According to r²SCAN, LaCuZr2N4 (space group Cmcm) has an enthalpy of formation of -1.49 eV atom⁻¹.

According to r²SCAN+rVV10, a (001)-oriented surface of Na2O2·8H2O (space group C2/c) (terminated by OH2 (out of O2H3) over H, from the bulk band edges) has an E_vac − E_CBM of 0.83 eV.

According to r²SCAN with HSE06 band edges, Si incorporated on the N sublattice (SiN) in Sr5Mo2N7 (space group P-1) (most favourable growth environment for this defect, position 2i, (x, y, z) = (0.03, 0.55, 0.82)) has a formation energy in the +1 charge state with the Fermi level at the valence band maximum of 2.77 eV, a formation energy in the 0 charge state with the Fermi level at the valence band maximum of 2.90 eV and a formation energy in the -1 charge state with the Fermi level at the valence band maximum of 3.74 eV.

At the r²SCAN level, a (101)-oriented surface of BaMg2Ag4 (space group I4/mmm) (terminated by a half-occupied layer of Ba over Mg) shows a displacement of surface barium atoms away from the middle of the slab of -0.07 Å.

According to HSE06, a (100)-oriented surface of Ba(BF4)2 (space group C2/m) (terminated by F over B, from the bulk band edges) has an E_vac − E_CBM of 1.84 eV.

According to HSE06, a (211)-oriented surface of SrMnO3 (space group Pm-3m) (terminated by a half-occupied layer of O over SrMnO, from the bulk band edges) has an E_vac − E_VBM of 6.79 eV.

According to r²SCAN with HSE06 band edges, a Ga-on-Sn antisite (GaSn) in Ga4SnO7 (space group Pmn21) has an unpaired electron number in the q = +1 state of 0.00, an unpaired electron number in the q = 0 state of 1 and an unpaired electron number in the q = -1 state of 0.00.

According to r²SCAN, the (110) surface of Sc3SnC (space group Pm-3m) (ending in half a plane of Sc over ScSnC) has a γ_surf of 1.77 J/m^2.

According to r²SCAN with HSE06 band edges, H in an interstitial position (H_i) in BaZr(BO3)2 (space group R-3) (in the growth environment that most promotes this defect) has an energy of defect formation with the Fermi level at the gap centre of 1.21 eV.

According to r²SCAN, a (001)-oriented surface of TiNiP (space group Pnma) (terminated by Ti over P) has an E_vac − EF of 3.76 eV.

According to r²SCAN, the (10-12) surface of MgRhTeO6 (space group P-31c) (ending in 2 O over 2 O and RhTe) has an atom-projected moment m of the Rh atoms closest to the surface of 0.63 μ_B.

According to r²SCAN+rVV10 with HSE06 band edges, a Br monovacancy (VBr) in Cs2RbGe2Br7 (space group C2/m) (2b position, fractional coordinates 0, 0.5, 0, equilibrated with the material's decomposition products) (remark: further charges may be stable) has an energy of defect formation with the Fermi level at the gap centre of 1.16 eV.